compound & symmetry & case & functional & frequency of the lowest Γ-point optical mode (negative values denote imaginary frequencies) [cm⁻¹] \\
\hline
trigonal TaNbC & P$\bar{3}$m1, #164 & biaxially strained by +1.5% in the (11$\bar{2}$0) plane & PET-OMat-S (machine-learned potential) & 52.44 \\